Simulation summary

Crystal  Symmetry  System  Theory  Remark  Result
clean Ir(111) surface after uptake of 23.6 F atoms/nm²  -  surface area of 0.76 nm² per cell  r²SCAN+rVV10  a rebuilt layer, which a real surface needn't reach  mean Bader charge before the modification (surface Ir bonded to 1 F of the added atoms) -0.07 e; mean Bader charge after the modification (surface Ir bonded to 1 F of the added atoms) 0.41 e; mean length of the intact back bonds to Ir before the modification (surface Ir bonded to 1 F of the added atoms) 2.697 Å; mean length of the intact back bonds to Ir after the modification (surface Ir bonded to 1 F of the added atoms) 2.688 Å
the gas-phase oxidative addition Pt(CH3)2 + CH3OH → PtH(CH3O)(CH3)2  -  -  PBE0-D3(BJ)//ωB97X-D3(BJ)  the same calculation in ωB97M-V missed its lab check on activation energies  activation enthalpy at 298 K (from separated reactants, singlet path) 64.0 kJ/mol
non-crystalline SiOₓ of composition x = 1.75 (Si₄₀O₇₀ cell)  -  one Ar atom, deepest energy well in a single cell, centered 3.17 Å from the closest atom of the undisturbed matrix, with a closest contact of 3.24 Å between Ar and O  PBE0-D3(BJ) on r²SCAN+rVV10 geometries  not checked against measurements; the glass is a bond-switching model  solution energy (from the free gas, negative if bound) -0.23 eV
Hf₀.₅Zr₀.₅O₂ with the monoclinic P21/c structure, Bi acceptors on 18.8% of the cation sublattice, O-site vacancies (4.69%) providing charge compensation  -  zero external stress, random alloy modelled by one Hf₁₃Zr₁₃Bi₆O₆₁ SQS  r²SCAN+rVV10  -  monoclinic angle 98.0 degrees; volume per cation site 36.43 Å³
elementary step Mo(CH₂CHCH₂)* + O* → Mo(CH₂CHCH)* + OH* on Mo(110)  -  -  r²SCAN+rVV10//rev-vdW-DF2  the same calculation in rev-vdW-DF2 missed its lab check  activation barrier from the separately adsorbed reactants 1.30 eV
calcium-substituted zincblende GaN with a cation-site dopant fraction of 12.5% balanced by vacancies at 4.17% of the nitrogen positions  -  zero external stress, random alloy modelled by one Ga₄₂Ca₆N₄₆ SQS  PBEsol  not checked against measurements  lattice constant a 4.583 Å
non-crystalline In–Ga–Zn oxide with [In]:[Ga]:[Zn] = 5:1:3  -  In atom (bonded to 5 O; to 6 O without the defect; 2.35 Å from the defect) at an O vacancy (charge +2; the missing O was bonded to 2 In and 1 Zn; nearest metals Zn at 2.2 Å, In at 2.3 Å, In at 2.7 Å, Zn at 3.2 Å and In at 3.3 Å)  HSE06 on r²SCAN geometries  such values missed their lab check, which had only other elements; a learned potential made the glass  quadrupole coupling C_Q of ¹¹⁵In 241 MHz
amorphous Al2O3  -  one H2 molecule, at one cell's lowest site, centred 2.46 Å from the nearest atom of the undisturbed glass, closest contact H to O 2.15 Å  r²SCAN+rVV10  not checked against measurements; a learned potential made the glass  solution energy (from the free gas, negative if bound) -0.06 eV; zero-point correction to the solution energy 0.13 eV
non-crystalline In–Ga–Zn oxide with [In]:[Ga]:[Zn] = 3:1:1  -  O atom (neighbours Ga at 1.91 Å (which has 4 O), Zn at 2.01 Å (4 O), Zn at 2.02 Å (4 O), In at 2.47 Å (6 O)), quenched structure 1, no defects, broadening of 1 eV, energy axis shifted so the ZnO peak matches experiment  r²SCAN with a full core hole  such values missed their lab check; a learned potential made the glass  onset of the O K-edge absorption (where the cross-section reaches 0.25 Mb) 532.14 eV; centroid of the O K-edge absorption (over 528 to 548 eV) 538.30 eV; peak energy of the O K-edge absorption (1st of 3 peaks) 534.3 eV; peak energy of the O K-edge absorption (2nd of 3 peaks) 536.0 eV; peak energy of the O K-edge absorption (3rd of 3 peaks) 543.0 eV
RuLaGe₃  I4mm, #107  relaxed using the r2SCAN functional  r2SCAN  -  ballistic conductance per area (across the (001) plane) 0.503 ×10¹⁵ S/m²; ballistic conductance per area (across the (100) plane) 0.343 ×10¹⁵ S/m²; ballistic conductance per area (across the (110) plane) 0.334 ×10¹⁵ S/m²; ballistic conductance per area (across the (101) plane) 0.383 ×10¹⁵ S/m²; ballistic conductance per area (across the (111) plane) 0.359 ×10¹⁵ S/m²
fluorine substituting for oxygen in amorphous gallium zinc oxide with Ga:Zn = 1:1  -  Fermi level at the conduction band edge, reference states ½F₂ and ½O₂, oxygen site with original nearest neighbors Ga (1.91 Å) and Zn (1.98, 2.00, 2.02 Å)  DD-PBE0  a learned potential made the glass; not checked against measurements; one site in one model  formation energy (charge +1) -0.10 eV; formation energy (charge -1) 0.37 eV
aqueous cleavage of the Si-O bond of Si(OH)3-OH by water (helped by H3PO4)  -  with 3 extra explicit water molecules and 1 M etchant, via an associative route other than the lowest route identified  LC-ωPBE-D3(BJ)/SMD//B3LYP-D4  this method missed its lab check  Gibbs energy barrier at 25 °C (largest rise from the reactants or any minimum reached first) 77.4 kJ/mol
the aqueous oxidation of the Si-H bond of Si-H at a corner of a ten-atom cage cut from silicon and capped with H, as on a (111) face (a cluster model of silicon) by HO2⁻  -  3 further explicit waters, etchant at 1 mol/L, multistep oxidation  ωB97M-V/C-PCM//B3LYP-D4  this method missed its lab check; the change with temperature is unreliable; probably too high, as this functional overestimates saddles with a long O-O bond  log10 of the Eyring rate per bond in s⁻¹ (80 °C, 1 mol/L of etchant) -1.1
near-interfacial H_i defect in an a-HfO₂/a-InGa₃Zn₂O₈ stack  -  6.3 Å inside a-InGa₃Zn₂O₈ from interface 1, coordinated by 1 O (q = +1) or by 1 Ga and 1 Zn (q = -1)  HSE06  one site in one model; shallow levels aren't counted; includes a wider rearrangement of the stack  stable charge across the gap of amorphous InGa3Zn2O8 1 e
ZnGaInO₄  P2/m, #10  oxygen divacancy, cation-ordered structure, O site coordinated by 1 Ga + 3 In (mean distance 2.15 Å) and O site coordinated by 1 Ga + 3 In (mean distance 2.15 Å), total magnetic moment 1 μB for q = +3 and 0 μB for q = +2  r2SCAN  one charge is never the lowest (negative U)  mass-weighted displacement ΔQ between the charge states (+3/+2) 4.13 amu^½ Å; largest displacement of an atom between the charge states (+3/+2) 0.19 Å
S at the coincidence interface of Cu(111) with Ti(0001)  -  one solute atom per 0.66 nm², matched at 4:3 surface cells, rotated by 30°, Ti strained by -0.6% and -0.6%  RPBE  the same calculation in r2SCAN missed its lab check; an idealized interface, with no sites tried inside the Ti; the conductor would break within itself first  Rice-Wang change in the work of separation per solute atom (negative if embrittling) (solute on the Cu fracture surface) -0.71 eV
GaN  -  pair made of a Ga monovacancy and Ge replacing Ga, charge 0, spin 1, about C1 symmetry, nucleus: Ge with 4 N at 1.79 to 1.91 Å, part of the defect, 5.12 Å from the atom with the most spin  r²SCAN on HSE06 geometries  the isotropic part lacks core polarization  isotropic ⁷³Ge hyperfine coupling a 0.21 MHz; axial ⁷³Ge hyperfine coupling b (A∥ = a + 2b) -0.02 MHz
Si₅₂N₅₆H₁₆ supercell representing Si-rich amorphous SiN:H with 13 at% H  -  reaction Si-H + HF → Si-F + H2 of one molecule with one Si-H bond, r(Si–H) = 1.47 Å, one bond selected for low E_TS, attacked Si CN = 1 (H) + 3 (N), leaving H CN = 1 (Si)  rev-vdW-DF2 on r²SCAN+rVV10 geometries  not checked against measurements; the glass is a bond-switching model  energy of the molecule beside the bond before it reacts (relative to the free gas and the empty glass) 0.93 eV
Si0.5Ge0.5(100)-(2×1), with one H on each dimer atom  -  surface Si atom (bonded to 2 Si and Ge, and to O of the adsorbate; 1.0 Å below the adsorbate-free surface's top heavy atom) beside reacted MoO2Cl2 (split into Cl2HMoO (with H from the slab, on Ge) and O (on Si)), coverage 0.82 per nm²  r²SCAN ΔSCF on r²SCAN+rVV10 geometries  its lab check passed, but had no case like this; one random arrangement of the alloy; other products may be lower  core-level Si 2p3/2 binding energy (from the vacuum level of the adsorbate-free surface, calibrated to one measured line) 104.65 eV; core-level Si 2p3/2 binding-energy shift (relative to the substrate's own line) 0.69 eV; initial-state part of the Si 2p3/2 shift (relative to the substrate's own line) 0.24 eV; final-state (screening) part of the Si 2p3/2 shift (relative to the substrate's own line) 0.45 eV
gas-phase reaction SbH2(vinyl) → SbH + C2H4  -  -  ωB97M-V//PBE0-D3(BJ)  not checked against measurements; the products need a change of spin  activation enthalpy at 298 K (one step) 148.6 kJ/mol; Gibbs energy of activation at 298 K and 1 bar (one step) 150 kJ/mol; Gibbs energy of activation at 500 K and 1 bar (one step) 150 kJ/mol; Gibbs energy of activation at 700 K and 1 bar (one step) 151 kJ/mol
gaseous i-C3F7OCH3⁻  -  doublet, in loosely held pieces, anion of: heptafluoroisopropyl methyl ether  ωB97X-D3(BJ)  -  zero-point energy 1.956 eV
the aqueous cleavage of the Ga-P bond of Ga(OH)2(H2O)-PH2 (a cluster model of GaP) by acetic acid  -  3 further explicit waters, etchant at 1 mol/L, an alternative to the lowest path found, a path on which the metal first binds the new group  ωB97M-V/SMD//B3LYP-D4  this method missed its lab check; the metal has fewer neighbors than in many solids, so may react far more easily than its film; the metal may hold too few waters; ωB97M-V's barriers on metals are below measured ones  Gibbs energy barrier at 25 °C (largest rise from the reactants or any minimum reached first) 81.9 kJ/mol
freestanding ZrO₂ membrane with (001) faces and 6 cation layers, derived from the polar oIII polymorph (Pca2_1)  -  polar axis ∥ c, NH₃ coverage of 1 per 27 Å² cell on each face, face signs from as-cut P  r²SCAN on r²SCAN+rVV10 geometries  not checked against measurements  energy of the crystal that it was cut from relative to the bulk monoclinic (P21/c) phase 50.0 meV per cation
amorphous sp²-bonded BN  -  reaction B-N + NH3 → B-NH2 + H-N of one molecule with one B-N bond, at one 1.46 Å bond picked as typical, with the attacked B bonded to 3 N, and the leaving N to 3 B at angles of 106° and 128° to the bond  transition-state theory on r²SCAN+rVV10  not checked against measurements; the glass is a bond-switching model; other bonds change too; may be several orders of magnitude too high; the highest of 2 saddles; the molecule is no longer intact at the start; no tunnelling or back reaction  log10 of the rate constant in s⁻¹ (once the molecule is beside the bond, 25 °C) -15.3
Li adatom on a freestanding 1T-phase SnS₂ monolayer  -  -  rev-vdW-DF2  depends on the cell's size; not checked against measurements  formation energy when neutral (from bcc Li) -1.41 eV
HfSiO₄  I4₁/amd, #141  pair made of the H interstitial and the H interstitial, charge 0, atom: O with 1 Si at 1.62 Å and 2 Hf at 2.21 to 2.28 Å, 1.9 Å from the defect  PBEsol ΔSCF on r²SCAN geometries  such values missed their lab check  core-level O 1s binding-energy shift (relative to the perfect crystal) -0.37 eV
thermal ALD of RuAl on Al-terminated RuAl(100) from Ru(C6H6)(chd), then Al(N(CH3)2)3, then H2  -  doses: 10 Pa for 2 s then 100 Pa for 10 s then 100 Pa for 10 s, with 5 s purges, chd: 1,3-cyclohexadiene  a mean-field microkinetic model on RPBE//rev-vdW-DF2 (worse than guessing on published processes)  this model missed its lab check; growth from the precursor alone may be false; the model has no sink for the precursor's carbon, so any that stays limits growth; some by-products' volatility is assumed; no growth of RuAl; that may be false, as this functional puts deposition too far uphill; the co-reactant alone keeps depositing its own metal; not yet steady  net Al growth per cycle (200 °C) 0.22 atoms/nm²; net Ru growth per cycle (200 °C) 0.00 atoms/nm²
the gas-phase dissociation ZnCpMe⁺ (rearranged) → ZnMe + Cp⁺  -  -  ωB97M-V//ωB97X-D3(BJ)  not checked against measurements  dissociation energy at 0 K 3.25 eV
gas-phase dissociative electron attachment e⁻ + ZnHEt → ZnEt + H⁻  -  -  B2GP-PLYP-D3(BJ)//ωB97X-D3(BJ)  not checked against measurements  thermochemical threshold energy at 0 K 2.70 eV
SiH₃/δ-Ni₂Si(100), Ni-terminated surface (lattice constants c > a > b)  -  in-plane cell area 1.05 nm²  RPBE//rev-vdW-DF2  not checked against measurements; at best metastable in rev-vdW-DF2  mean formation energy per adsorbate (6.7 per nm², against SiH4(g) and H2(g)) -0.29 eV
W(110) (clean surface)  -  reaction Mo(CO)6 → Mo(CO)5* + CO* at a full inhibitor layer of pyrrole (bound by pyrrole → C4H4N* + ½ H2; 4.7 per nm²), surface cell area 1.48 nm², p = 10 Pa  transition-state theory on optB88-vdW//r²SCAN+rVV10  not checked against measurements; an unconfirmed saddle; the inhibitors move aside, over an unknown barrier; with estimated vibrations  log10 of the net rate per site in s⁻¹, ignoring competing reactions (150 °C) -13.6; log10 of the net rate per site in s⁻¹, ignoring competing reactions (250 °C) -11.5; log10 of the net rate per site in s⁻¹, ignoring competing reactions (350 °C) -10.3
SiO₂(101) surface (α-cristobalite) bearing 4.9 OH/nm² as single silanols  -  reaction O-H* + Cu(dmap)2 → O-Cu(dmap)* + Hdmap (first ligand exchange; dmap = 1-dimethylamino-2-propoxo), A = 1.63 nm² per surface cell  rev-vdW-DF2//r²SCAN+rVV10  not checked against measurements  adsorption energy before reaction (negative if bound) -1.76 eV; reaction energy (from the separated reactants to the separated products) -0.23 eV; reaction energy (from the separated reactants to the separated products, at the best site found) -0.50 eV; reaction energy (from the separated reactants to the adsorbed products, before desorption) -1.63 eV; desorption energy of the gaseous product 1.40 eV